DFT results

A gain peak (mostly the symmetric N-H stretch of NH2 bonded to Si) in the infrared difference spectrum (after less before, reacting groups only, field normal to the surface, 20 cm-1 line width) of the step N-H* + HfCl4 → N-HfCl3* + HCl on Si(100)-(2×1):H,NH2 (one of each per dimer, NH2 at the same end of every dimer in a row) (1.2 nm² surface cell) was studied in r2SCAN+rVV10 (remark: the product may have lower forms), where its harmonic wavenumber equals 3498 1/cm.
A vacancy of Si next to interstitial H in α-quartz SiO2 in P3221 (charge -1, C1 symmetry, local vibrational mode: the 3rd highest of 3, mainly a stretch of O-O, in a phonon gap) was studied in DFT (r2SCAN) (remark: its lab check passed, but had no case like this; may depend on the cell's size and k-points), where its harmonic wavenumber equals 965 1/cm, its harmonic frequency ω with the defect oxygen atom labeled as ¹⁸O instead of ¹⁶O equals 944 1/cm and its harmonic LVM frequency (¹⁸O instead of ¹⁶O on one atom 1.49 Å away from the defect oxygen) equals 942 1/cm.
A H–C defect pair (H_i–C_O) in sapphire (aluminium oxide) (charge 0, C1 symmetry, local vibrational mode: the 2nd highest of 2, a bend or wag of H across its bond to C) was studied in HSE06 at r2SCAN's lattice, where its harmonic wavenumber equals 1190 1/cm.
Within PBEsol at r2SCAN's lattice, P on Ga's site in zinc-blende GaP in F-43m (charge +2, Td symmetry, local vibrational mode: the only one found about its light atoms, 3-fold degenerate) (remark: further local modes may be missing; may lie within the host's longitudinal optical band) is found to have a harmonic vibrational frequency (64-site supercell, single k-point) of 405 1/cm.
Within r2SCAN+rVV10, the band of the antisymmetric Ru-O stretch of O bonded to C and three Ru (mixed with the skeletal bend at Ru bonded to O and 9 Ru; 2 modes per cell) at the reacting site before the step OMe* + H* → MeOH (earlier: MeOH dissociates at a bond to H) on bare Ru(0001) (1.0 nm² cell) (remark: such values missed their lab check in r2SCAN+rVV10) is found to have an intensity-weighted harmonic frequency ΣI_iω_i/ΣI_i of 337 1/cm and a harmonic frequency of the deuterated isotopologue (D replacing H) of 324 1/cm.
Within DFT (PBEsol), the band of the Mo-O stretch of O bonded to two Hf and Mo (one mode per cell) at the reacting site after the step MoO2Cl2 → MoO2Cl* + Cl* on HfO2(-111) (monoclinic, clean surface) (1.3 nm² surface cell) (remark: such values missed their lab check in r2SCAN+rVV10; the product may have lower forms) is found to have a harmonic wavenumber of 704 1/cm.
Within RPBE at r2SCAN's lattice, an O–N defect pair (O_i–N_i) in 4H-carborundum in P63mc (4H polytype, charge +1, Cs symmetry, local vibrational mode: the 3rd highest of 5 found about its light atoms, shared by the defect's N and O) is found to have a harmonic wavenumber of 1006 1/cm.
The band of the N-H stretch of NH bonded to three Ga (one mode per cell) at the reacting site after the step H2O(g) → OH* + H* (at two bonded surface atoms (bare Ga and bare N)) on clean GaN(10-10) (1.3 nm² surface cell) was studied in rev-vdW-DF2 (remark: the product may have lower forms), where its harmonic wavenumber equals 3322 1/cm.
The band of the N-H stretch of weakly hydrogen-bonded NH bonded to two Si (one mode per cell) on amorphous Si3N4 with 4.3 F and 4.3 NH per nm² (1.2 nm² surface cell) was studied in DFT (PBEsol) (remark: such values missed their lab check in r2SCAN+rVV10; one small patch, and a learned potential made the glass), where its harmonic wavenumber equals 3455 1/cm.
Within DFT (r2SCAN), a Ga–Al defect pair (Ga_i–Al_Ga) in monoclinic gallia (charge +1, at a 4-fold site of Ga, Cs symmetry, local vibrational mode: the only one) (remark: its lab check passed, but had no case like this; the structure may be metastable in r2SCAN) is found to have a harmonic wavenumber of 894 1/cm.
gaseous HfH2Cl⁺ (singlet, cation of: chlorodihydridohafnium) was studied in ωB97X-D3(BJ), where its harmonic frequency ω_1 (of 6 modes, lowest first) equals 409 1/cm, its harmonic frequency ω_2 (of 6 modes, lowest first) equals 462 1/cm, its harmonic frequency ω_3 (of 6 modes, lowest first) equals 481 1/cm, its harmonic frequency ω_4 (of 6 modes, lowest first) equals 630 1/cm, its harmonic frequency ω_5 (of 6 modes, lowest first) equals 1839 1/cm and its harmonic frequency ω_6 (of 6 modes, lowest first) equals 1850 1/cm.
The band of the scissor of NH2 bonded to Al (2 modes per cell) at the reacting site before the step N-H* + SiMe3(NMe2) → N-SiMe3* + HNMe2 on (10-10) surface of AlN with one NH2 group bonded to each outermost aluminum and one hydrogen atom to each outermost nitrogen (0.9 nm² surface cell) was studied in r2SCAN+rVV10, where its intensity-weighted harmonic frequency ΣI_iω_i/ΣI_i equals 1564 1/cm and its harmonic frequency of the deuterated isotopologue (D replacing H) equals 1156 1/cm.
Within ωB97X-D3(BJ), gaseous GeFI2 (name: fluorodiiodogermyl radical) is found to have a harmonic frequency ω_1 (of 6 modes, lowest first) of 64 1/cm, a harmonic frequency ω_2 (of 6 modes, lowest first) of 149 1/cm, a harmonic frequency ω_3 (of 6 modes, lowest first) of 152 1/cm, a harmonic frequency ω_4 (of 6 modes, lowest first) of 233 1/cm, a harmonic frequency ω_5 (of 6 modes, lowest first) of 295 1/cm and a harmonic frequency ω_6 (of 6 modes, lowest first) of 690 1/cm.